the gas-phase silylation Rh(CH2CHCH2)(CO)2 + Si2H6 → Rh(SiH3)(CO)2 + SiH3CH2CHCH2 by ωB97X-D3(BJ) => newly formed Rh–Si bond distance in product 1 2.29 angstrom, Mayer bond order of the new Rh-Si bond in the first product 1.06, charge on Rh in the first product from Hirshfeld population analysis 0.07 e, distance between the newly bonded Si and C atoms in the second product 1.88 angstrom, Mayer bond order between the newly bonded Si and C atoms in the second product 1.03, q(Si) (Hirshfeld, second product) 0.31 e